Computed values

Formula, System, Functional, Intrinsic atomic orbital charge on Mn [e], Mean intrinsic atomic orbital charge per acetate ligand [e], Mean intrinsic atomic orbital charge per water ligand [e], Intrinsic atomic orbital charge on the most positive H [e], Spin population on Mn
neutral complex [Mn(C2H3O2)2(H2O)3] in water, "distorted octahedral, sextet, ligand bound by 3 carboxyl O; ligand, in any protonation state: acetate", ωB97M-V/SMD//B3LYP-D4 with no outer waters, 1.43, -0.78, 0.04, 0.432, 4.80